Lanthanum at the aluminum position neighboring lanthanum at the aluminum position in sapphire (Al2O3) (in its lowest form at each charge) was studied in HSE06 (remark: not checked against measurements), where its transition level above valence band (+1/0) equals 1.09 eV, its pressure coefficient of the transition level's height above the valence band (+1/0) equals 0 meV/GPa and its pressure coefficient of the transition level's depth below the conduction band (+1/0) equals 52 meV/GPa.
Within r2SCAN, an O atom (bonded to 2 Ga and 2 Zn; 3.77 Å from the defect) at interstitial H (charge +1; as a hydroxyl; nearest metals Ga at 2.3 Å, Ga at 2.6 Å, Ga at 2.7 Å, Ga at 3.1 Å and Ga at 3.3 Å) in amorphous Ga-Zn oxide (Ga:Zn = 2:1) (remark: not checked against measurements; a learned potential made the glass; includes a lasting rearrangement of the glass; without the cell's charged background, about 0.2 eV higher per unit of positive charge; with the core hole its sign may differ) is found to have an initial-state O 1s binding-energy shift (relative to its element's mean in the defect-free film) of 0.65 eV and an initial-state O 1s binding-energy shift (relative to the same atom without the defect) of 0.69 eV.